According to PBEsol on r2SCAN geometries, Reᵢ diffusion in cubic WN (tungsten mononitride) in Pm3̄m, cubic (remark: not checked against measurements) has a migration energy for three-dimensional diffusion of 5.39 eV, a solution energy at the highest saddle point, relative to bulk Re of 6.56 eV, an energy of the true interstitial relative to the lowest-energy configuration, in which it occupies a host site of 0.27 eV and a migration barrier for purely interstitial diffusion, without occupying a host lattice site of 9.58 eV. At the r2SCAN-D4/SMD//B3LYP-D4 level, ethylenediamine-promoted Si–O bond hydrolysis of the SiO₂ cluster model Si(OSiH₃)₃-OH in water (3 further explicit waters, etchant at 1 mol/L, a second alternative to the lowest path found, associative path) (remark: this method missed its lab check) shows a Gibbs energy of activation at 25 °C taken as the largest increase from the reactants or any preceding minimum of 60.8 kJ mol⁻¹.